Calculated properties

Mg2Pd5As (Pbam) by r²SCAN -> mean interband ε″ (800–2500 nm) 42
HfCoNiPt (Pmmm) by r²SCAN -> mean interband ε″ (800–2500 nm) 22
MgZr2Co2 (P4/mbm) by r²SCAN -> mean interband ε″ (800–2500 nm) 40
Sn2Te2Se (R-3m) by r2SCAN+rVV10 -> mean interband ε″ (800–2500 nm) 18
ScZrFeCo (P4mm) by r²SCAN -> mean interband ε″ (800–2500 nm) 29
YRh4CuGa2 (P4/mmm) by r²SCAN -> mean interband ε″ (800–2500 nm) 25
TaCo3Ga2 (P-3m1) by r²SCAN -> mean interband ε″ (800–2500 nm) 22
Zr2CoGa8 (P4/mmm) by r²SCAN -> mean interband ε″ (800–2500 nm) 39
Mn2TaAl (P4/mmm) by r²SCAN -> mean interband ε″ (800–2500 nm) 24
Y2Ru4IrB4 (Fmmm) by r²SCAN -> mean interband ε″ (800–2500 nm) 37
MnNiRhGe (I-4m2) by r²SCAN -> mean interband ε″ (800–2500 nm) 20
BaRhIr2Ga4 (R-3m) by r²SCAN -> mean interband ε″ (800–2500 nm) 28